First-principles data

We ran HSEsol on PbCdSSe (P3m1, No. 156) and found that its calculated VBM–CBM gap is 1.91 eV.
We ran SevenNet-l3i5 (machine-learned potential) on W2NbIr (P42/mmc) and found that its enthalpy of formation is -0.27 eV atom⁻¹.
We ran vdW-DF3-opt1 on CsMg4PAs2 (P4/mmm, No. 123) and found that its bulk elastic modulus is 32 GPa.
We ran hybrid DFT (HSE06) on AgNO3 (R-3c, No. 167) and found that its wavenumber of the lowest-lying optical phonon at the Brillouin zone centre (negative if imaginary) is 19.25 cm-1.
When O1-NiO2 is calculated with PET-MAD-S 1.6+D3(BJ) (machine-learned potential), the κl,avg (300 K) is 236.8 W m⁻¹ K⁻¹, the lattice thermal conductivity κ⊥ (normal to c) at 300 K is 351.4 W m⁻¹ K⁻¹, the lattice thermal conductivity κL along c at 300 K is 7.561 W m⁻¹ K⁻¹ and the directionally averaged lattice thermal conductivity at 300 K without isotope scattering is 282.1 W m⁻¹ K⁻¹.
We ran PET-OMat-S (machine-learned potential) on Ti2WC2 (R3m) and found that its C44 is 114.3 GPa, its Poisson's ratio from the Hill-averaged bulk and shear moduli is 0.261, its vL (polycrystal) is 6.815 km/s, its transverse wave speed cT in a polycrystalline solid is 3.877 km/s and its θD from elastic constants is 565.1 K.
When Ta6W4CuRh (I4/mmm, No. 139) is calculated with DFT (LDA) (remark: doubtful: it includes the strain energy of another functional's geometry), the enthalpy of formation is -0.08 eV atom⁻¹.
We ran PET-OMat-S (machine-learned potential) on Ta8MnMo (P-1) and found that its Hill shear modulus is 54.62 GPa, its aggregate Young's modulus Y (VRH) is 149.9 GPa, its maximum zone-centre phonon frequency ω_max of the modelled cell is 221.2 cm-1, its enthalpy of mixing ΔH_mix from the I4/m end members Ta4Mo and Ta4Mn is 6.747 meV atom⁻¹, its Poisson's ratio from the Hill-averaged bulk and shear moduli is 0.372 and its vL (polycrystal) is 4.179 km/s.